DFT results

GGA-PBEsol gives a neutral interstitial H atom (H_i) in BaCaRu2O8 [R-3, no. 148] (36-atom supercell, referenced to the pure elements) (remark: doubtful) a formation energy of -1.34 eV.
GGA-PBEsol gives the (110) surface of Nb4WMo5 [P4/mmm] (9.0 Å film) a specific surface energy of 2.91 J/m^2.
r2SCAN+rVV10 gives NaLa2FeO6 [R-3, no. 148] a largest local spin magnetic moment μ_spin of 2.480 μB.
r²SCAN gives Fe on the Ga site (Fe_Ga) (site 2 of 2) in Ga2Al3BN6 [R3, no. 146] (substitution level 1/8) a net spin magnetic moment per cell of 5 μB and a largest local spin magnetic moment μ_spin of 3.696 μB.
r²SCAN predicts that a neutral Ag-on-Sc antisite (Ag_Sc) (14-fold site) in Sc4Ag2ZnAl [R-3m, no. 166] (32-atom supercell, referenced to the pure elements) has a formation energy of 0.81 eV.
HISS predicts that a (110)-oriented surface of MgNi2Al [Fm-3m, no. 225] (10.3 Å thick film) has a vacuum work function of 4.32 eV.
PET-OMat-S (machine-learned potential) gives Cu7IrAl8O16 [P2/m, no. 10] (long dopant–dopant distance) an E_int of the pair (< 0 for attraction) of 0.003 eV.
optB88-vdW predicts that WSTe [Pm] has an average electron effective mass of 0.56 m₀.
r²SCAN predicts that a (110)-oriented surface of Pt3Zn2 [P4/mmm, no. 123] (4.0 Å thick film) has a vacuum work function of 5.20 eV.
vdW-DF2 gives Sn on the Al site (Sn_Al) in Ga4AlAs4Sb [R3m, no. 160] (substitution level 1/4) (remark: doubtful: it includes the strain energy of another functional's geometry) a substitution energy of 1.41 eV.
B1WC predicts that Si on the Ge site (Si_Ge) (site 2 of 2) in HfGe3O8 [P2/m, no. 10] (substitution level 1/12) has a calculated largest gap near EF of 3.255 eV and a calculated energy separation between the highest filled and lowest empty states of 3.255 eV.
r²SCAN predicts that a neutral Sn interstitial (Sn_i) in Mg4In4Sn [I4/mmm, no. 139] (supercell of 27 atoms) has a largest displacement magnitude among host-lattice atoms of 0.582 angstrom.